{"compound": "Si(111) surface with each topmost Si atom bonded to one H atom", "system": "etch step (*Si)Si(OH)3 + H(g) → *Si• + SiH(OH)3(g) (H• breaking the last Si-Si back bond), periodic slab with a lateral area of 1.15 nm²", "method": "r²SCAN+rVV10", "remark": "this method missed its lab check on barriers; a lower path may exist; a state is metallic, and so sensitive to the k-mesh; semilocal DFT tends to lower or remove radicals' barriers", "ΔE_TS vs. isolated reactants [eV]": 0.48}
{"compound": "α-quartz SiO2(10-10) at 7.6 vicinal silanol groups/nm²", "system": "etch step (*O)SiF3 + HF(g) + NH3(g) → *OH + NH3(g) + SiF4(g) (HF breaking the last Si-O back bond, with NH3 as the proton's relay; once the site has reacted with 2 HF), periodic slab with a lateral area of 1.31 nm²", "method": "HSE06-D3(BJ)//r²SCAN+rVV10 with a CCSD(T) cluster correction", "remark": "r2SCAN+rVV10 missed its lab check on barriers; a higher saddle may lie on the way", "ΔE_TS vs. isolated reactants [eV]": -0.02, "backward activation energy E_a,b (adsorbed products as reference) [eV]": 0.99}
{"compound": "amorphous HfAl2O5", "system": "reaction Hf-O + H2 → Hf-H + H-O of one molecule with one Hf-O bond, at one 2.09 Å bond picked for a low transition state, with the attacked Hf bonded to 6 O, and the leaving O to 2 Al and 1 Hf at angles of 99° and 111° to the bond", "method": "PBE0-D3(BJ) on r²SCAN+rVV10 geometries", "remark": "barely checked against measurements; a learned potential made the glass; other bonds change too; probably about 0.2 eV too low, to judge by coupled cluster on molecules; the search is unsure in glasses with a metal; the attacked bond doesn't fully break", "energy of the activated complex relative to the free gas and the bare glass [eV]": 1.19}
{"compound": "amorphous phase of GeSe", "system": "reaction Ge-Ge + H2S → Ge-SH + H-Ge of one molecule with one Ge-Ge bond, breaking one 2.59 Å bond picked to give a low-energy transition state, where the target Ge bonds to 3 Se and 1 Ge and the outgoing Ge to 2 Se and 2 Ge, making angles of 95°, 100° and 168° with the bond being broken", "method": "rev-vdW-DF2 on r²SCAN+rVV10 geometries", "remark": "barely checked against measurements; a learned potential made the glass; other bonds change too; probably about 0.2 eV too low, to judge by coupled cluster on molecules; a higher saddle may lie on the way", "energy of the activated complex relative to the free gas and the bare glass [eV]": 1.09, "barrier to reaction from the molecule's energetically most favourable state beside the bond [eV]": 1.03}
{"compound": "amorphous As2Se3", "system": "reaction As-Se + HF → As-F + H-Se of one molecule with one As-Se bond, at one 2.43 Å bond picked for a low product, with the attacked As bonded to 3 Se, and the leaving Se to 2 As at an angle of 88° to the bond", "method": "r²SCAN+rVV10", "remark": "barely checked against measurements; a learned potential made the glass; other bonds change too; probably about 0.2 eV too low, to judge by coupled cluster on molecules; the highest of 3 saddles", "energy of the activated complex relative to the free gas and the bare glass [eV]": 1.01, "barrier to reaction from the molecule's energetically most favourable state beside the bond [eV]": 1.46}
{"compound": "amorphous Si30B8O72 (borosilicate glass, 4 B : 15 Si)", "system": "reaction B-O + H2 → B-H + H-O of one molecule with one B-O bond, scissile bond of 1.38 Å chosen to give a low-energy product, attacked B center 3-fold coordinated by O, departing O 2-fold by B with a bond angle of 130°", "method": "r²SCAN+rVV10", "remark": "barely checked against measurements; the glass is a bond-switching model; probably about 0.2 eV too low, to judge by coupled cluster on molecules", "energy of the activated complex relative to the free gas and the bare glass [eV]": 1.89, "barrier to reaction from the molecule's energetically most favourable state beside the bond [eV]": 1.98}
{"compound": "OH-terminated amorphous Ta2O5 (4.7 OH/nm²)", "system": "reaction O-H* + AlCl3 → O-AlCl2* + HCl (first ligand exchange), 1.27 nm² slab cell", "method": "RPBE//r²SCAN+rVV10", "remark": "r2SCAN+rVV10 missed its lab check on barriers; a higher saddle may lie on the way; one patch of a glass that a learned potential made", "energy of the transition state above the separated reactants [eV]": -0.63, "reverse barrier from an intermediate [eV]": 0.51}
{"compound": "hydrogenated amorphous silicon, with 10% H (modelled as H12Si108)", "system": "reaction Si-H + HBr → Si-Br + H2 of one molecule with one Si-H bond, at one 1.5 Å bond picked as typical, with the attacked Si bonded to H at 1.50, Si at 2.38, Si at 2.39 and Si at 2.41 Å, and the leaving H to 1 Si", "method": "r²SCAN on r²SCAN+rVV10 geometries", "remark": "barely checked against measurements; a learned potential made the glass; some cells of the glass have a lower form; probably about 0.2 eV too low, to judge by coupled cluster on molecules", "energy of the activated complex relative to the free gas and the bare glass [eV]": 1.65}
{"compound": "Si-rich a-SiN:H with 13 at.% H (Si52N56H16 model)", "system": "reaction Si-H + NH3 → Si-NH2 + H2 of one molecule with one Si-H bond, lowest-lying among such bonds considered", "method": "PBE0-D3(BJ) on r²SCAN+rVV10 geometries", "remark": "barely checked against measurements; the glass is a bond-switching model; probably about 0.2 eV too low, to judge by coupled cluster on molecules", "energy of the activated complex relative to the free gas and the bare glass [eV]": 0.68}
{"compound": "SiOₓ (amorphous, x = 1.5, cell formula Si44O66)", "system": "reaction Si-O + NH3 → Si-NH2 + H-O of one molecule with one Si-O bond, lowest-lying among such bonds considered", "method": "rev-vdW-DF2 on r²SCAN+rVV10 geometries", "remark": "barely checked against measurements; the glass is a bond-switching model; probably about 0.2 eV too low, to judge by coupled cluster on molecules", "energy of the activated complex relative to the free gas and the bare glass [eV]": 0.48}
{"compound": "amorphous phase of GeS2", "system": "reaction S-S + HCl → S-Cl + H-S of one molecule with one S-S bond, mean from a sample of 2 typical bonds", "method": "PBE0-D3(BJ) on r²SCAN+rVV10 geometries", "remark": "barely checked against measurements; a learned potential made the glass; probably about 0.2 eV too low, to judge by coupled cluster on molecules; many such bonds gave no path; the molecule may have easier ways to react", "energy of the activated complex relative to the free gas and the bare glass [eV]": 1.65, "barrier to reaction from the molecule's energetically most favourable state beside the bond [eV]": 1.94}
{"compound": "Si40O40N18C10H14 model of amorphous SiOCN with 11 at.% hydrogen", "system": "reaction Si-C + CH3OH → Si-OCH3 + H-C of one molecule with one Si-C bond, lowest-lying among such bonds considered", "method": "rev-vdW-DF2 on r²SCAN+rVV10 geometries", "remark": "barely checked against measurements; the glass is a bond-switching model; probably about 0.2 eV too low, to judge by coupled cluster on molecules", "energy of the activated complex relative to the free gas and the bare glass [eV]": 0.69}
{"compound": "organosilicate glass (SiCOH) with CH3/Si = 1/3 (Si30C10O55H30 model)", "system": "reaction Si-CH3 + H2S → Si-SH + CH4 of one molecule with one Si-CH3 bond, single site chosen for a low-energy transition state: bond length 1.84 Å, Si under attack with 3 O and 1 C neighbors, departing C with 3 H and 1 Si neighbors and angles to the bond of 111°, 111° and 111°", "method": "r²SCAN+rVV10", "remark": "barely checked against measurements; the glass is a bond-switching model; probably about 0.2 eV too low, to judge by coupled cluster on molecules", "energy of the activated complex relative to the free gas and the bare glass [eV]": 2.06, "barrier to reaction from the molecule's energetically most favourable state beside the bond [eV]": 2.45}
{"compound": "hydrogenated amorphous silicon carbide (SiC:H) with 42% H (modelled as Si40C44H60)", "system": "reaction Si-H + CH3OH → Si-OCH3 + H2 of one molecule with one Si-H bond, at one 1.48 Å bond picked as typical, with the attacked Si bonded to 1 H, 1 C and 2 Si, and the leaving H to 1 Si", "method": "PBE0-D3(BJ) on r²SCAN+rVV10 geometries", "remark": "barely checked against measurements; the glass is a bond-switching model; probably about 0.2 eV too low, to judge by coupled cluster on molecules", "energy of the activated complex relative to the free gas and the bare glass [eV]": 2.59, "barrier to reaction from the molecule's energetically most favourable state beside the bond [eV]": 2.53}
{"compound": "hydrogenated amorphous carbon (a-C:H) with 36% H (modelled as C96H54)", "system": "reaction C=C + HBr → C(Br)-CH of one molecule with one C=C bond, at one 1.37 Å bond picked for a low product, with the attacked C bonded to 1 H and 2 C, and the double bond's other C to 3 C at angles of 108° and 127° to the bond", "method": "r²SCAN+rVV10", "remark": "barely checked against measurements; the glass is a bond-switching model; probably about 0.2 eV too low, to judge by coupled cluster on molecules; the highest of 2 saddles", "energy of the activated complex relative to the free gas and the bare glass [eV]": 1.22}
{"compound": "GaN(0001) with F:Ga(top) = 3:4", "system": "ligand transfer F* + Hhfac → hfac* + HF, which hands hfac to a top Ga atom (originally bonded to 3 N and 3 F), lateral cell area of 1.40 nm²", "method": "rev-vdW-DF2//r²SCAN+rVV10", "remark": "r2SCAN+rVV10 missed its lab check on barriers; a higher saddle may lie on the way; the polar slab has an unscreened field", "ΔE_TS (relative to the separated reactants) [eV]": -1.08}